Calculated properties

Hf-O bond cleavage in the Hf(OH)3-OZr(OH)3 cluster model of doped or mixed HfO2 by H3PO4 in aqueous solution, 3 further explicit waters, etchant at 1 mol/L, a path on which the metal first binds the new group by ωB97M-V/C-PCM//B3LYP-D4 (remark: this method missed its lab check; in ωB97M-V/SMD it lies below a neighboring minimum, so is no barrier from that side; a structure keeps a stray imaginary mode; includes the metal's uptake of water; the metal may hold too few waters; forms with a further bridge, which can be much lower, were left out) => Gibbs energy of the second transition state relative to the separated reactants (H transfer, 25 °C) -141.7 kJ/mol
aqueous cleavage of the Si-O bond of SiF-O at a bridgehead of the cage Si(OSiH2O)3SiH (a cluster model of SiO2) by HF, 3 further explicit waters, etchant at 1 mol/L, associative path by LC-ωPBE-D3(BJ)/SMD//B3LYP-D4 (remark: this method missed its lab check; in ωB97M-V/SMD it lies below a neighboring minimum, so is no barrier from that side) => Gibbs energy of the second transition state relative to the separated reactants (H transfer, 25 °C) 38.1 kJ/mol
H2O2-induced Ge-O bond rupture in Ge(OH)F2-OSiH3 in water, without breaking the O-O bond of H2O2, a cluster model of SiGe's oxide, 3 further explicit waters, etchant at 1 mol/L, associative path by ωB97M-V/C-PCM//B3LYP-D4 (remark: this method missed its lab check; in ωB97M-V/SMD it lies below a neighboring minimum, so is no barrier from that side) => Gibbs energy of the second transition state relative to the separated reactants (H transfer, 25 °C) 11.2 kJ/mol
aqueous cleavage of the Si-Si bond of SiH(OH)-SiH2 in the ring SiH(OH)(SiH2)5 (a cluster model of amorphous silicon) by F⁻, 3 further explicit waters, etchant at 1 mol/L, associative path by LC-ωPBE-D3(BJ)/SMD//B3LYP-D4 (remark: this method missed its lab check; no saddle was found, so a constrained structure stands in for it) => Gibbs energy of the second transition state relative to the separated reactants (Si-Si breaks, 25 °C) 73.1 kJ/mol
the aqueous cleavage of the Ge-O bond of Ge(OH)3-OSiH3 (a cluster model of SiGe's oxide) by acid hydrolysis with H3O⁺, 6 further explicit waters, etchant at 1 mol/L, associative path by r²SCAN-D4/SMD//B3LYP-D4 (remark: this method missed its lab check; in ωB97M-V/SMD it lies below a neighboring minimum, so is no barrier from that side; probably too high, as the hydronium must stay beside the bond) => Gibbs energy of the second transition state relative to the separated reactants (2 H transfers, 25 °C) 27.6 kJ/mol
Si–Si bond cleavage in the silicon cluster model SiH3-SiH3 by NH2O⁻ in aqueous solution, 3 further explicit waters, etchant at 1 mol/L, associative path by LC-ωPBE-D3(BJ)/SMD//B3LYP-D4 (remark: this method missed its lab check; in ωB97M-V/SMD it lies below a neighboring minimum, so is no barrier from that side; the vibrations don't confirm a saddle) => Gibbs energy of the second transition state relative to the separated reactants (Si-O forms and Si-Si breaks, 25 °C) 54.8 kJ/mol
reaction of HF with MoO2(OH)–OMoO2OH (model compound for MoO3) that cleaves the Mo–O linkage in aqueous solution, 1 further explicit water, etchant at 1 mol/L, a path on which the metal first binds the new group by PBE0-D3(BJ)/SMD//B3LYP-D4 (remark: this method missed its lab check; no saddle was found, so a constrained structure stands in for it; includes the metal's uptake of water; the metal may hold too few waters; forms with a further bridge, which can be much lower, were left out) => Gibbs energy of the second transition state relative to the separated reactants (Mo-O breaks, 25 °C) 27.5 kJ/mol
Ge–O bond cleavage in GeH3-OH by F⁻ in aqueous solution, 3 further explicit waters, etchant at 1 mol/L, associative path by ωB97M-V/C-PCM//B3LYP-D4 (remark: this method missed its lab check; no saddle was found, so a constrained structure stands in for it; in ωB97M-V/SMD it lies below a neighboring minimum, so is no barrier from that side; a structure keeps a stray imaginary mode) => Gibbs energy of the second transition state relative to the separated reactants (Ge-O breaks and H transfer, 25 °C) 84.9 kJ/mol
the aqueous cleavage of the Si-O bond of Si(GeH3)3-OH (a cluster model of SiGe) by HF with H3O⁺, 3 further explicit waters, etchant at 1 mol/L, its parts already together, associative path by ωB97M-V/C-PCM//B3LYP-D4 (remark: this method missed its lab check; no saddle was found, so a constrained structure stands in for it) => Gibbs energy of the second transition state relative to the separated reactants (Si-O breaks, 25 °C) 68.0 kJ/mol
the aqueous cleavage of the Ge-Si bond of Ge(SiH3)2(OH)-SiH3 (a cluster model of SiGe) by HF2⁻ with NH4⁺, 3 further explicit waters, etchant at 1 mol/L, its parts already together, direct path with no adduct by PBE0-D3(BJ)/SMD//B3LYP-D4 (remark: this method missed its lab check; in ωB97M-V/SMD it lies below a neighboring minimum, so is no barrier from that side) => Gibbs energy of the second transition state relative to the separated reactants (2 H transfers, 25 °C) 150.0 kJ/mol
Si–O bond cleavage in Si(OSiH3)(OH)2-OSiH3 (a cluster model of SiO2) by HF2⁻ in aqueous solution, 2 further explicit waters, etchant at 1 mol/L, associative path by ωB97M-V/SMD//B3LYP-D4 (remark: this method missed its lab check; in ωB97M-V/SMD it lies below a neighboring minimum, so is no barrier from that side) => Gibbs energy of the second transition state relative to the separated reactants (H transfer, 25 °C) 30.9 kJ/mol
the aqueous cleavage of the Si-Si bond of SiH2(SiH3)-SiH3 (a cluster model of silicon) by F⁻, 2 further explicit waters, etchant at 1 mol/L, associative path by r²SCAN-D4/SMD//B3LYP-D4 (remark: this method missed its lab check; no saddle was found, so a constrained structure stands in for it) => Gibbs energy of the second transition state relative to the separated reactants (Si-Si breaks, 25 °C) 90.2 kJ/mol
the aqueous oxidation of the Si-P bond of SiH2(OH)-PH2 (a cluster model of phosphorus-doped silicon) by H2O2, 3 further explicit waters, etchant at 1 mol/L, multistep oxidation by PBE0-D3(BJ)/SMD//B3LYP-D4 (remark: this method missed its lab check; in ωB97M-V/SMD it lies below a neighboring minimum, so is no barrier from that side) => Gibbs energy of the second transition state relative to the separated reactants (2 H transfers, 25 °C) 69.4 kJ/mol
Ge–Si oxidation by H2O2(aq) in SiGe modeled as the Ge(SiH3)(OH)2-SiH3 cluster, 1 further explicit water, etchant at 1 mol/L, multistep oxidation by ωB97M-V/C-PCM//B3LYP-D4 (remark: this method missed its lab check; no saddle was found, so a constrained structure stands in for it; in ωB97M-V/SMD it lies below a neighboring minimum, so is no barrier from that side) => Gibbs energy of the second transition state relative to the separated reactants (Ge-Si breaks, 25 °C) 87.7 kJ/mol
the aqueous cleavage of the Ge-O bond of Ge(OH)-OGeOH (a cluster model of GeO) by H3PO4, 3 further explicit waters, etchant at 1 mol/L, associative path by LC-ωPBE-D3(BJ)/SMD//B3LYP-D4 (remark: this method missed its lab check; in ωB97M-V/SMD it lies below a neighboring minimum, so is no barrier from that side) => Gibbs energy of the second transition state relative to the separated reactants (H transfer, 25 °C) -21.6 kJ/mol